crystal	symmetry	case	experiment	method	calculated band gap [eV]
Co	Fm-3m, cubic	(311) slab, 13.8-Å-thick slab	bulk Co (A1, Fm-3m): band gap 0 eV (metallic, no gap)	DFT (PBEsol)	0.00